When Y8SbB18 in R3m (middle impurity pair) is calculated with DFT-PBEsol, the DOS near EF (about ±0.4 eV) is 0.294 states/eV per atom.

We ran DFT-HSE06 on a neutral In vacancy (site 2 of 3) in In5Sn2Bi4 in P2/m (33-atom cell) (remark: doubtful) and found that its DOS near EF (about ±0.4 eV) is 0.418 states/eV per atom.

When neutral interstitial La (La_i) in LaRh2P2 (lanthanum rhodium phosphide) in P3_221 (periodic cell with 30 atoms) is calculated with HSE12, the DOS near EF (about ±0.4 eV) is 0.282 states/eV per atom.

When a neutral N interstitial in RuPdSi4 in R-3m (24-atom cell) is calculated with OFR2, the DOS near EF (about ±0.4 eV) is 0.295 states/eV per atom.

We ran HISS on Ba9In4 intermetallic in I4/m and found that its DOS near EF (about ±0.4 eV) is 0.996 states/eV per atom.

We ran DFT-PBEsol on Mg2YPd intermetallic in Cmcm and found that its DOS near EF (about ±0.4 eV) is 0.566 states/eV per atom.

When HfZr3V2N6 (hafnium zirconium vanadium nitride) in P-1 is calculated with r2SCAN+rVV10, the DOS near EF (about ±0.4 eV) is 0.465 states/eV per atom.

We ran DFT-HSE06 on a Te dopant on a Se site (Te_Se) in Sc2Se (scandium selenide) in P-3m1 (1 in every 9 substituted) and found that its DOS near EF (about ±0.4 eV) is 0.826 states/eV per atom.

We ran DFT-HSE06 on a neutral Tl-on-Sc antisite (Tl_Sc) in Sc3TlB (scandium thallium boride) in Pm-3m (periodic cell with 35 atoms) and found that its DOS near EF (about ±0.4 eV) is 0.490 states/eV per atom.

When Mg8NiPd5Cu2 intermetallic in P2/m is calculated with DFT-PBEsol, the DOS near EF (about ±0.4 eV) is 0.393 states/eV per atom and the excess enthalpy over a mechanical mixture of R-3m Mg4Pd3Cu and R-3m Mg4Ni3Cu is 4.428 meV atom⁻¹.

We ran rVV10 on an I dopant on a Se site (I_Se) (site 5 of 5) in Zr2Pt3S5Se5 in P3m1 (1 in every 15 substituted) and found that its DOS near EF (about ±0.4 eV) is 0.230 states/eV per atom.

We ran r2SCAN+SOC on a Zn dopant on a Ga site (Zn_Ga) in Ba5InGa2 intermetallic in Fmmm (1 in every 8 substituted) and found that its DOS near EF (about ±0.4 eV) is 1.032 states/eV per atom.

We ran DFT-PBEsol on Be substituting for Mn in MnAl in Pm-3m (6.25% Be) and found that its DOS near EF (about ±0.4 eV) is 0.948 states/eV per atom, its spin polarization ratio near the Fermi energy is -69.17 %, its net magnetic moment of the simulation cell (spin only) is 27.67 μB and its largest local spin magnetic moment μ_spin is 2.099 μB.

We ran r2SCAN+SOC on Ti2GeN in R-3m and found that its DOS near EF (about ±0.4 eV) is 0.649 states/eV per atom.

We ran r2SCAN-L on Mg4YAg intermetallic in Pmma and found that its DOS near EF (about ±0.4 eV) is 0.499 states/eV per atom.

When TaFeB4 (tantalum iron boride) in P6/mmm is calculated with DFT-HSE06, the DOS near EF (about ±0.4 eV) is 0.219 states/eV per atom.

When NiAlS2 (nickel aluminum sulfide) in I-42d is calculated with LAK (remark: doubtful: the cell's symmetry or starting geometry may have kept it from a lower structure), the DOS near EF (about ±0.4 eV) is 0.306 states/eV per atom, the spin polarization ratio near the Fermi energy is -99.30 % and the largest local spin magnetic moment μ_spin is 0.922 μB.

When a neutral missing S atom (V_S) (site 6 of 10) in TaMo4S10 (tantalum molybdenum sulfide) in Cm (periodic cell with 30 atoms) is calculated with rev-vdW-DF2, the DOS near EF (about ±0.4 eV) is 0.260 states/eV per atom.

When La2Pd3PtAgGa3 in Cm is calculated with mBEEF, the DOS near EF (about ±0.4 eV) is 0.547 states/eV per atom.

We ran DFT-PBEsol on a neutral missing Ga atom (V_Ga) (next to 2 N) in Ga4Al4N5As3 in Cm (periodic cell with 32 atoms) and found that its DOS near EF (about ±0.4 eV) is 0.146 states/eV per atom.

We ran DFT-r2SCAN on a neutral missing In atom (V_In) in Sr2In intermetallic in I4/mmm (periodic cell with 27 atoms) and found that its DOS near EF (about ±0.4 eV) is 0.769 states/eV per atom.

We ran BEEF-vdW on a Na dopant on a Ca site (Na_Ca) (next to 3 Ag, 6 P and 3 Zn) in Ca3Ag2Zn2P4 (calcium silver zinc phosphide) in P-3m1 (1 in every 9 substituted) and found that its DOS near EF (about ±0.4 eV) is 0.089 states/eV per atom.

When a neutral H interstitial defect (H_i) in ordered CaGa0.5Al0.5 in Cmcm (periodic cell with 32 atoms) is calculated with HISS, the DOS near EF (about ±0.4 eV) is 0.412 states/eV per atom.

We ran DFT-PBEsol on a Co dopant on an Al site (Co_Al) (site 1 of 2) in Sc9Al3O2 (scandium aluminum oxide) in P-3m1 (x_Co = 11.1%) and found that its DOS near EF (about ±0.4 eV) is 0.824 states/eV per atom, its spin polarization ratio near the Fermi energy is 0.10 %, its net magnetic moment of the simulation cell (spin only) is 0.351 μB and its largest local spin magnetic moment μ_spin is 0.444 μB.

When La6As2SeS3 in C2/m is calculated with DFT-HSE06, the DOS near EF (about ±0.4 eV) is 0.359 states/eV per atom.

When a neutral missing Ga atom (V_Ga) in Ti3Ga2N (titanium gallium nitride) in P4_132 (periodic cell with 24 atoms) is calculated with DFT-HSE06, the DOS near EF (about ±0.4 eV) is 0.563 states/eV per atom.

When a neutral missing Al atom (V_Al) (next to 9 Al and 2 Mn) in MnCoAl12 intermetallic in Amm2 (periodic cell with 28 atoms) is calculated with BLYP, the DOS near EF (about ±0.4 eV) is 0.367 states/eV per atom.

When a neutral Y vacancy (next to 3 P and 3 Te) in Y8ZnP3Te4 in R-3m (32-atom cell) is calculated with DFT-r2SCAN, the DOS near EF (about ±0.4 eV) is 0.411 states/eV per atom.

We ran MS0 on an As dopant on a vanadium site (As_V) in VPt3 intermetallic in Pm-3m (x_As = 12.5%) and found that its DOS near EF (about ±0.4 eV) is 0.915 states/eV per atom, its spin polarization ratio near the Fermi energy is 49.06 %, its net magnetic moment of the simulation cell (spin only) is 9.77 μB and its largest local spin magnetic moment μ_spin is 1.747 μB.

We ran DFT-HSE06 on La2Zn5Sn intermetallic in P2_1/m and found that its DOS near EF (about ±0.4 eV) is 0.379 states/eV per atom.

We ran optPBE-vdW on stannite Cu2MnGeSe4 and found that its DOS near EF (about ±0.4 eV) is 0.181 states/eV per atom, its spin polarization ratio near the Fermi energy is 14.07 % and its largest local spin magnetic moment μ_spin is 4.147 μB.

When Pt6Pd5Ga intermetallic in Immm is calculated with DFT-PBEsol, the DOS near EF (about ±0.4 eV) is 1.199 states/eV per atom.